Calculated properties

unsupported 6-cation-layer ZrO2 (001) slab cleaved from the monoclinic P21/c phase, 2 H2O adsorbed on each surface per 27 Å² cell / HSE06 on r2SCAN+rVV10 geometries (remark: the same calculation in r2SCAN+rVV10 missed its lab check) / surface energy σ (mean of both faces, relative to the crystal and free H2O at 0 K): 0.02 J/m² / ΔE per adsorbed H2O with respect to the clean film (negative when adsorption is favored): -1.219 eV
the aqueous reaction NH2OH + Si(OH)3(SiH3) → Si(OH)3(ONH2) + SiH4, undissociated molecules at 1 mol/L in pure water, no explicit solvent / r2SCAN-D4/SMD//B3LYP-D4 (remark: checked against only a few measurements) / Gibbs free energy change for the reaction at 25 °C: -110.6 kJ/mol
clean (110) facet of Mo, MoO2Cl2 adsorbed on a full inhibitor layer of benzotriazole (bound by benzotriazole → C6H5N3*; 2.0 per nm²), less one molecule per cell,, simulation cell cross-section 1.54 nm² / transition-state theory on rev-vdW-DF2//r2SCAN+rVV10 (remark: not checked against measurements; with estimated vibrations) / Arrhenius activation energy for molecular desorption (400 °C): 4.35 eV / log10(k_des/s⁻¹) for molecular desorption at 250 °C: -23.8 / log10(k_des/s⁻¹) for molecular desorption at 400 °C: -14.4 / log10(k_des/s⁻¹) for molecular desorption at 550 °C: -8.5
two-atom system of uncharged B and Si in free space, lowest state found, E(AB) − E(A) − E(B) / scalar-relativistic Hartree-Fock (remark: not checked against measurements) / interaction potential at an internuclear distance of 0.3 Å: 800.3 eV / interaction potential at an internuclear distance of 0.35 Å: 566.2 eV / interaction potential at an internuclear distance of 0.4 Å: 406.8 eV / interaction potential at an internuclear distance of 0.45 Å: 297.1 eV / interaction potential at an internuclear distance of 0.5 Å: 220.8 eV / interaction potential at an internuclear distance of 0.6 Å: 128.8 eV
α-quartz SiO2, B_Si-C_O, charge +1, C1 symmetry, local vibrational mode: the 2nd highest of 4 / PBEsol at r2SCAN's lattice (remark: its lab check passed, but had no case like this) / ω_harm: 1451 cm-1
wz-Al0.75Sc0.25N alloyed with As at an anion fraction of 8.33%, no applied stress, one SQS realization with cell contents Al36Sc12N44As4 / r2SCAN+rVV10 (remark: this method missed its lab check) / kt²: 13.3 %
MgNi2Sn (Fm-3m, no. 225) / r2SCAN + Boltzmann transport (remark: this method missed its lab check) / phonon-limited electron mean free path at 295 K, calculated as ρλ divided by the phonon-limited resistivity: 9.68 nm / current-weighted mean electron scattering length λ_mfp at 295 K: 13.5 nm
clean β-Ga2O3(010) surface, ligand transfer O* + Hhfac → O-H* + hfac*, which hands hfac to a top Ga atom (originally bonded to 3 O), 1.37 nm^2 surface supercell / HSE06-D3(BJ)//r2SCAN+rVV10 (remark: not checked against measurements; the surface is metastable, as it has a lower form) / energy change from the separated reactants to the product: -2.94 eV / reaction energy (from the separated reactants to the product, in the surface's lowest form found): -3.04 eV
monoclinic HfO2 (P21/c), interstitial Ta, net spin 0 μB at charge +1 and 1 μB at charge 0 / HSE06 (remark: the carrier changes its orbital on the way; from an extrapolated curve; such barriers missed their lab check, and real ones can be far lower) / classical thermal barrier for electron capture from the 1D configuration-coordinate model, starting charge state +1: 0.02 eV
excess Zr atom in non-crystalline Ti42C17N41, inserted into the largest voids, then relaxed, average over sites / PBEsol on r2SCAN geometries (remark: the same calculation in r2SCAN missed its lab check; a learned potential made the glass; other atoms move most in some hops; single hops understate the barrier to diffusion) / minimum migration energy for one hop: 1.44 eV / E_sol at the TS of the minimum-barrier hop (vs. bulk Zr): -1.08 eV
clean GaAs(001)-c(4×4)β, reaction PH3(g) → PH2* + H* (dissociative adsorption) at the two atoms of one dimer (bare As and bare As), the dimer is the middle one of its block, 1.28 nm² cell / RPBE//r2SCAN+rVV10 (remark: r2SCAN+rVV10 missed its lab check on barriers; other bonds change too) / Ea,rev: 0.59 eV
O vacancy in the vicinity of the a-InGaZnO4/a-SiO2 interface (model no. 2), 3.2 Å from interface 1 in a-InGaZnO4, coordinated by 2 Ga and 1 Zn / r2SCAN (remark: one site in one model; a nearby site is lower; a lower state of another sort isn't counted; not converged with the cell's size; a lower structure may be missing; the same calculation in HSE06 missed its lab check) / U_eff (q = +1): -0.49 eV
Rh2Si (Pnma, no. 62), N substituting for Si in an off-center position / r2SCAN / relaxation volume in a 192-site supercell: -0.3 Å^3 / distance from the point-defect atom to the closest rhodium atom: 1.96 Å / off-center displacement of the N defect atom: 1.06 Å / Q_Bader(N), defect atom: -0.85 e
4H-SiC (P63mc, no. 186), Ir_Si, 4H polytype, Si(h) site, q = +1, no phonon-carrier scattering, directionally averaged / r2SCAN + T-matrix and Boltzmann transport (remark: this method missed its lab check on dopants that give free carriers; the defect's scattering is probably a little low) / concentration of defects at which the phonon thermal conductivity at 300 K falls by 10%: 1.2e+18 cm^-3 / concentration of defects at which the phonon thermal conductivity at 300 K falls by 50%: 3.4e+19 cm^-3
Si-Sn bond oxidation in an aqueous medium with HO2⁻ as the oxidant (SiGeSn represented by a Si(OH)3-SnH3 cluster), microsolvated by 3 additional H2O, c(etchant) = 1 mol/L, oxidation in multiple steps / PBE0-D3(BJ)/SMD//B3LYP-D4 (remark: this method missed its lab check) / Gibbs energy of activation at 25 °C taken as the largest increase from the reactants or any preceding minimum: 44.5 kJ/mol / decadic logarithm of the Eyring–Polanyi rate per bond in s⁻¹ at 25 °C with etchant at 1 mol dm⁻³: 5.0
BaAl2Si2 (Pnma, no. 62), relaxed using the r2SCAN functional, b the shortest axis and c the longest / LAK (remark: its Fermi surface is small, so slight doping could change this greatly) / ballistic-limit conductance per cross-sectional area, current crossing the (111) plane: 0.0240 ×10¹⁵ S/m²